DFT results

Crystal  Symmetry  System  Functional  Remark  Magnetic moment [μB/atom]
PtSn2VS8  -  sheet, biaxial strain ε_∥ = +1.6%  DFT-PBEsol  -  0.08
RhV2O5  Cmcm  -  PBE+U  -  0.41
CuPdCoFe  Pmmm  (001) in-plane biaxial strain of -3%  LAK  -  1.32
SnRuSr2O6  I4/m  P = 5 GPa  optB88-vdW  -  0.20
MnSbS3  R-3  (0001) in-plane biaxial strain of -0.8%  rVV10  -  0.00
AuMn  Pm-3m  uniaxial strain ∥ [001]: +0.5%  DFT-r2SCAN  -  0.00
Hf3VO8  C2/m  +3% uniaxial strain along [010]  HSE03  -  0.08
PtFeSr2O6  P4/mmm  -  HSEsol  -  0.39
VTiHf2N4  Cmmm  ε_biax = +2% in the (001) plane, all other strains zero  DFT (LDA)  -  0.11
Ni3FeMn2  Cmmm  -  LAK  -  1.89
Cr2TlKF6  Fm-3m  (001) in-plane biaxial strain of +3%  DFT-r2SCAN  -  0.80
bunsenite (NiO)  -  (110) in-plane biaxial strain of -0.8%  DFT-r2SCAN  not the ground state  1.00
VFe2Be  Fm-3m  -  DFT-PBEsol  -  0.20
HfZrVN3  P-3m1  -  revPBE  -  0.14
VSeTe  -  sheet, biaxial strain ε_∥ = +1%  DFT-PBEsol  -  0.33
VSSe  P-6m2  cell parameters taken from MoSSe  DFT (LDA)  -  0.17